Calculated properties

PBEsol ΔSCF on r2SCAN+rVV10 geometries predicts that an O atom (bonded to C, and to Mo of the surface; accepting an H bond from O) of intact adsorbed acetylacetone (enol) on pristine Mo(110) (coverage 0.89 per nm²) (remark: its lab check passed, but had no case like this) has an O 1s core-level binding energy relative to EF (calibrated against one experimental peak) of 531.34 eV. r2SCAN+rVV10 gives the reaction O-H* + HfCp2Cl2 → O-Hf(C5H5)Cl2* + CpH (HfCp2Cl2 = dichlorobis(cyclopentadienyl)hafnium) at a full inhibitor layer of (dimethylamino)trimethylsilane (bound by SiMe3(NMe2) + H* → SiC3H9* + C2H7N; 2.8 per nm²) on amorphous SiO2 with 4.1 OH per nm² (1.45 nm² cell) (remark: not checked against measurements; a spectator ligand has slipped on or left its metal; one patch of a glass that a learned potential made; the slab has a lower form) an adsorbed-product state energy with respect to the isolated reactants of 2.96 eV. r2SCAN on HSE06 geometries gives N on O's site next to Sn on Ga's site in InGaZnO4 (P2/m) (Ga and Zn ordered in rows, charge +1, spin 1/2, on the O site with 2 Ga and 2 Zn at a mean 2.03 Å, about C1 symmetry, nucleus: Zn with 3 O at 1.95 to 1.99 Å and 1 N at 1.98 Å, 1.98 Å from the atom with the most spin) (remark: the isotropic part lacks core polarization) a ⁶⁷Zn isotropic hyperfine interaction A_iso of -20.9 MHz and an axial hyperfine parameter b(⁶⁷Zn) (where A∥ = a + 2b) of -1.86 MHz. r2SCAN+rVV10 with PBEsol's Born charges and ε∞ predicts that anatase TiO2 with 1 Zn for Ti and 2 Ta for Ti in 8 formula units (lowest arrangement found, stress-free, space group Cm, the ideal anatase cell's axes a ≤ b, single domain at 0 K and fixed strain) (remark: this method missed its lab check) has a secant permittivity along a between ±1 MV/cm of 64.4, a dielectric polarisation induced along a by a 1 MV cm⁻¹ field of 5.62 μC/cm2 and an ESD at 1 MV/cm along a of 2.61 J/cm³. ωB97X-D3(BJ) predicts that gaseous Pb(OH)⁻ (triplet, anion of: hydroxolead) has a harmonic frequency ω_1 (of 3 modes, lowest first) of 416 cm^-1, a harmonic frequency ω_2 (of 3 modes, lowest first) of 671 cm^-1 and a harmonic frequency ω_3 (of 3 modes, lowest first) of 3882 cm^-1. B3LYP-D4/C-PCM predicts that the aqueous oxidation of the Si-Si bond of SiH-Si under the dimer of a nine-atom cage cut from Si(100) and capped with H (a cluster model of silicon) by H2O2 (3 further explicit waters, etchant at 1 mol/L, multistep oxidation) (remark: this method missed its lab check) has a Gibbs free energy at 25 °C of the upper point relative to the lower point (points taken from the ωB97M-V barrier) of 125.0 kJ/mol. PBE0-D3(BJ)/SMD//B3LYP-D4 predicts that the aqueous cleavage of the Si-O bond of Si(CH2Cl)(OH)2-OSiH3 (a cluster model of a low-k film or a silane's monolayer) by water (helped by H3PO4) (3 further explicit waters, etchant at 1 mol/L, an alternative to the lowest path found, associative path) (remark: this method missed its lab check) has a ΔG‡(25 °C, largest rise from reactants or any earlier minimum) of 92.6 kJ/mol. PBEsol ΔSCF on r2SCAN+rVV10 geometries gives an N atom (in C4H13N2OZr; bonded to 2 C and Zr, and to Zr of the surface) of the adsorbed product of the step O-Zr(NMe2)3* + H2O → O-Zr(NMe2)2(OH)* + HNMe2 (earlier: Zr(NMe2)4 binds at O-H and loses NMe2 as HNMe2) on monoclinic ZrO2(-111) hydroxylated to 4.5 bridged OH groups/nm² (coverage 0.75 per nm²) (remark: not checked against measurements; the product may have lower forms) a change in N 1s binding energy from that of N bonded to 2 C and Zr in tetrakis(dimethylamino)zirconium vapour of -0.25 eV. DFT (r2SCAN) gives the (22-45) twin boundary in TaN of WC structure type (remark: not checked against measurements; a lower structure may exist) a work of separation W_sep to relaxed, clean crystal surfaces of 3.46 J m-2. r2SCAN ΔSCF on r2SCAN+rVV10 geometries gives an N atom (in C7H14HfN3; bonded to H, N and Hf; accepting an H bond from N) of the adsorbed product of the step N-Hf(C5H5)(NMe2)2* + N2H4 → N-Hf(C5H5)(NMe2)(NHNH2)* + HNMe2 (earlier: HfCp(NMe2)3 binds at N-H and loses NMe2 as HNMe2) on β-Si3N4(0001) with 6.0 NH2 and 6.0 NH per nm² (coverage 0.67 per nm²) (remark: not checked against measurements; the product may have lower forms) a N 1s XPS chemical shift referenced to the N atom bonded to N and 2 H in the free N2H4 molecule of -3.14 eV, an initial-state N 1s CLS vs. N with 2 H and one N as nearest neighbors in N2H4 vapor of -0.76 eV and a ΔBE_final-state(N 1s) vs. N bonded to 2 H and N in N2H4(g) of -2.38 eV. RPBE on r2SCAN+rVV10 geometries predicts that one Sb atom on free-standing pristine monolayer 1T-TiS2 (remark: the same calculation in r2SCAN+rVV10 missed its lab check) has a depth of the deepest binding site below the free-atom energy (positive if bound) of 1.19 eV and a saddle-point energy for permeation relative to the free atom of 1.74 eV. rev-vdW-DF2//r2SCAN+rVV10 predicts that an inhibitor layer of phenylphosphonic acid (bound by PhPO3H2 + OH* → PC6H5O3* + H* + H2O) on a-HfO2 with an OH site density of 6.7 sites/nm² (1.19 nm² cell) (remark: r2SCAN+rVV10 missed its lab check on layers' densities and losses; one patch of a glass that a learned potential made; the first product reacted further) has a number of molecules per unit area at saturation (until sites run out or further molecules gain over 1.0 eV less than the first) of 3.3 molecules per nm². LC-ωPBE-D3(BJ)/SMD//B3LYP-D4 predicts that Si-N bond breaking by acid hydrolysis (H3O⁺, aqueous) in the Si(OH)3-N(CH3)2 cluster model of SiCN (3 further explicit waters, etchant at 1 mol/L, an alternative to the lowest path found, associative path) (remark: this method missed its lab check; ωB97M-V's Si-N barriers are far below those from measured etch rates) has a ΔG‡(25 °C, largest rise from reactants or any earlier minimum) of 37.9 kJ/mol. scalar-relativistic r2SCAN predicts that a two-atom system of uncharged Mn and Ag in free space (lowest electronic state found, the interaction energy over the bare nuclei's repulsion) (remark: not checked against measurements) has a V(r)/[Z₁Z₂e²/(4πε₀r)] at a separation of 1.2 Å of 0.00387, a V(r)/[Z₁Z₂e²/(4πε₀r)] at a separation of 1.3 Å of 0.00272, a V(r)/[Z₁Z₂e²/(4πε₀r)] at a separation of 1.4 Å of 0.00191, a V(r)/[Z₁Z₂e²/(4πε₀r)] at a separation of 1.5 Å of 0.00133, a V(r)/[Z₁Z₂e²/(4πε₀r)] at a separation of 1.6 Å of 0.000874 and a V(r)/[Z₁Z₂e²/(4πε₀r)] at a separation of 1.8 Å of 0.000312. PBEsol ΔSCF on r2SCAN+rVV10 geometries gives a surface O atom (bonded to 5 La; 3.2 Å below the surface's top heavy atom; one of 4 alike) of hydroxylated hexagonal La2O3(0001) (10.0 OH/nm²) (remark: its lab check passed, but had no case like this; one of several forms of this termination; the surface is metastable, as it has a lower form; a little less sure, as it converged slowly) an EB(O 1s) (E_vac = 0, calibrated to one experimental line) of 532.16 eV. r2SCAN+rVV10//rev-vdW-DF2 gives the reaction Co(tmeda)* → Co(CH3N(CH2)CH2CH2N(CH3)CH3)* + H* on Co/Si-terminated CoSi(100) (tmeda: tetramethylethylenediamine) (remark: the same calculation in rev-vdW-DF2 missed its lab check; the slab's lower magnetic state isn't used) an activation energy from the adsorbed reactant of 0.47 eV. r2SCAN+rVV10 on rescaled rev-vdW-DF2 geometries predicts that one molybdenum atom incorporated on the niobium sublattice of NbSi2 at 0.7 Å below the silicon-terminated (10-12) face (remark: the same calculation in rev-vdW-DF2 missed its lab check on pure metals) has a substitution energy of Mo for Nb relative to bulk Mo and bulk Nb of 0.17 eV and an impurity segregation energy, E(this site) − E(same site type 4.1 Å deep) of -0.20 eV. ωB97X-D3(BJ) predicts that gaseous RuHF3⁺ (doublet, cation of: trifluorohydridoruthenium) has a Hirshfeld charge on Ru of 1.09 e, a Hirshfeld charge on H of 0.10 e, a minimum Hirshfeld atomic charge q(F) of -0.09 e, a max. Hirshfeld charge on one F atom of -0.05 e, a Hirshfeld spin population on the Ru atom of 0.78 and a Hirshfeld spin population on the H atom of 0.00. optB88-vdW//rev-vdW-DF2 predicts that the splitting of the adsorbed amidinate complex Al(N(CH3)2)(Me-amd) into Al(Me-amd) and N(CH3)2 adsorbates on IrAl(110) terminated by aluminum and iridium (Me-amd: N,N'-dimethylacetamidinate) (remark: the same calculation in rev-vdW-DF2 missed its lab check) has an activation energy from the adsorbed reactant of 0.98 eV. ωB97X-D3(BJ) predicts that the gas-phase reaction of Mo(CO)5 with H2O giving the oxidative-addition product MoH(OH)(CO)5 has an O–H distance in the product (broken bond) of 3.64 Å, an O–H Mayer bond order in the product (broken bond) of 0.02, a Mo-O distance in the product (new bond) of 2.06 Å, a Mayer bond index for the Mo-O bond formed in the product of 0.94, a Mo-H distance in the product (new bond) of 1.72 Å and a Mayer bond index for the Mo-H bond formed in the product of 0.69. r2SCAN+rVV10 gives HNMe2 adsorbed on Si(100)-(2×1), with one NH2 and one H on each dimer, and every NH2 on the same side of the row (coverage 0.85 per nm², intact) a deformation energy of the substrate of 0.05 eV, a molecular deformation energy on adsorption of 0.00 eV, an adsorbate-surface interaction energy E_int at the adsorbed geometry of -0.54 eV and a nonlocal dispersion component of E_ads of -0.16 eV. hybrid DFT (HSE06) predicts that CaIn (I4/mmm) (r2SCAN structure) has an areal ballistic conductance for transport normal to the (001) plane of 0.499 ×10¹⁵ S/m², an areal ballistic conductance for transport normal to the (100) plane of 0.232 ×10¹⁵ S/m², an areal ballistic conductance for transport normal to the (110) plane of 0.247 ×10¹⁵ S/m², an areal ballistic conductance for transport normal to the (101) plane of 0.419 ×10¹⁵ S/m² and an areal ballistic conductance for transport normal to the (111) plane of 0.383 ×10¹⁵ S/m². r2SCAN+rVV10 predicts that indium-doped tetragonal ZrO2 (space group P42/nmc) with In on 6.25% of its cation sites and compensating vacancies on 1.56% of its O sites (stress-free, one quasi-random Zr30In2O63 cell) has a mean Bader charge on In atoms of 2.01 e, a mean Bader charge on Zr atoms of 2.70 e and a mean Bader charge on O atoms of -1.35 e. rev-vdW-DF2 predicts that Hf-substitutional Re in freestanding ML 1T-HfSe2 (remark: such values missed their lab check) has a (0/−) thermodynamic transition level above the valence band edge of 0.42 eV, a (0/−) thermodynamic transition level below the conduction band edge of 0.15 eV, a vacuum-aligned ε(0/-1) of -5.28 eV, a (−/2−) thermodynamic transition level above the valence band edge of 0.79 eV, a (−/2−) thermodynamic transition level below the conduction band edge of -0.22 eV and a vacuum-aligned ε(-1/-2) of -4.90 eV.